Computed values

InGaZnO<sub>4</sub> (amorphous, low density, 4.75 g/cm³), In atom (bonded to 5 O at 2.12 to 2.18 Å), quenched, defect-free, sample ID 3 by DFT (r2SCAN) (remark: such values missed their lab check, which had only other elements; a learned potential made the glass) => nuclear quadrupole interaction constant C_Q(¹¹⁵In) -39 MHz, η<sub>Q</sub> 0.38
fluorinated w-ZnO(10-10) (11.9 F/nm²), ligand transfer F* + SOCl2 → Cl* + SOFCl, which hands Cl to a top Zn atom (originally bonded to 4 F and 1 O), periodic surface cell, 1.34 nm² in area by r²SCAN+rVV10 (remark: not checked against measurements; the surface is metastable, as it has a lower form) => adsorption energy of the reactant in the initial state, negative when bound -0.61 eV, reaction energy from the separated reactants to the adsorbed products, before desorption -0.47 eV, ΔE<sub>r</sub> between separated reactants and separated products, surface in its lowest-lying structure found -0.63 eV
neutral Na atom interacting with a second neutral Na atom in vacuum, lowest-energy state found, with respect to the isolated atoms by scalar-relativistic LDA (remark: not checked against measurements) => interaction energy at a separation of 2.4 Å -0.592 eV, interaction energy at a separation of 2.6 Å -0.771 eV
SiI3 adsorbed on Si-terminated C54-TiSi2(111) by RPBE//rev-vdW-DF2 (remark: the same calculation in rev-vdW-DF2 missed its lab check) => formation energy w.r.t. HI(g) + SiH<sub>4</sub>(g) + H<sub>2</sub>(g) -2.04 eV